First-principles data

Task: estimate the LAK on r2SCAN geometries result for the O atom (of those within 4 Å) whose 1s level changes most at interstitial H (charge -1) in indium zinc oxide (amorphous, 5 In per 1 Zn) (remark: such values missed their lab check; a learned potential made the glass; some sites aren't minima in HSE06; some sites include a lasting rearrangement of the glass; most sites probably have a lower form).
Answer: mean magnitude of the nuclear quadrupole coupling constant C_Q of ¹⁷O over the 7 sites bonded to 4 In 2.70 MHz

Q: What does HSE06 on r2SCAN geometries give for the O atom (of those within 4 Å) whose 1s level changes most at an O vacancy holding two H (charge 0) in amorphous In-Ga-Zn oxide (In:Ga:Zn = 1:4:1) (remark: such values missed their lab check; a learned potential made the glass; some sites include a lasting rearrangement of the glass)?
A: The site-averaged magnitude of C_Q for ¹⁷O (8 sites) is 3.56 MHz, the 8-site minimum of the magnitude of C_Q = eQV_zz/h for O-17 is 1.20 MHz, the max abs(C_Q) of ¹⁷O over 8 sites is 6.54 MHz and the 1σ variation over 8 sites in the unsigned ¹⁷O NMR quadrupolar coupling C_Q is 1.65 MHz.